We ran rev-vdW-DF2 on PF3* → PF2* + F* on the Si-terminated tetragonal MoSi2(112) surface (remark: this method missed its lab check) and found that its activation energy (E_a) relative to the adsorbed reactant state is 0.04 eV and its E_a,app (from the gas-phase reactant) is -0.35 eV. When the transfer of one oxygen atom from adsorbed MoOBr2 to the Mo/N-terminated β-Mo2N(001) surface to leave adsorbed MoBr2 is calculated with r2SCAN+rVV10//rev-vdW-DF2 (remark: the same calculation in rev-vdW-DF2 missed its lab check), the activation energy (E_a) relative to the adsorbed reactant state is 0.81 eV. We ran RPBE//rev-vdW-DF2 on the reaction Ru(CH3C(O)CHC(CH2)O)(acac)(CO)2* → Ru(acac)(CO)2* + CH3C(O)CHC(CH2)O* on Ru(10-11) (acac: acetylacetonate) (remark: close to its periodic image, so may depend on the cell's size) and found that its activation energy (E_a) relative to the adsorbed reactant state is 1.13 eV. We ran optB88-vdW//rev-vdW-DF2 on the reaction Rh(cyclo[C(CH2)CHCHCHCH])* → Rh* + cyclo[C(CH2)CHCHCHCH]* on Rh(211) (remark: the same calculation in rev-vdW-DF2 missed its lab check) and found that its activation energy (E_a) relative to the adsorbed reactant state is 0.48 eV. We ran rev-vdW-DF2 on the reaction Cu(P(CH3)3)(acac)* → Cu(CH3C(O)CHC(CH2)O)(P(CH3)3)* + H* on Al-terminated θ-CuAl2(001) (acac: acetylacetonate) (remark: this method missed its lab check; a bond is so stretched that an adsorbate may be little more than its pieces; a reactant or product has no intact minimum) and found that its activation energy (E_a) relative to the adsorbed reactant state is 1.75 eV. We ran rev-vdW-DF2 on the elementary step CH3CH2CH3* → CH3CHCH3* + H* at the N/Ti-terminated (100) surface of TiN (remark: this method missed its lab check) and found that its activation energy (E_a) relative to the adsorbed reactant state is 1.45 eV and its E_a,app (from the gas-phase reactant) is 1.10 eV. We ran r2SCAN+rVV10//rev-vdW-DF2 on the elementary step CH3CC* → CH2CC* + H* at the Al/Co-terminated (110) surface of CoAl (remark: the same calculation in rev-vdW-DF2 missed its lab check; the slab's lower magnetic state isn't used) and found that its activation energy (E_a) relative to the adsorbed reactant state is 1.00 eV. We ran optB88-vdW//rev-vdW-DF2 on CH3O* → CH3* + O* on the Al-terminated Al3Ta(110) surface (remark: the same calculation in rev-vdW-DF2 missed its lab check; a structure isn't fully relaxed) and found that its activation energy (E_a) relative to the adsorbed reactant state is 1.45 eV.